Task: estimate the hybrid DFT (HSE06) result for a lead atom occupying a cadmium lattice site in cubic CdS [#216].
Answer: distance from the Pb atom to its nearest neighbour, S (charge +2) 2.52 Å, displacement of the Pb atom from the lattice site (charge +2) 0.01 Å, distance from the Pb atom to its nearest neighbour, S (charge +1) 2.64 Å and displacement of the Pb atom from the lattice site (charge +1) 0.02 Å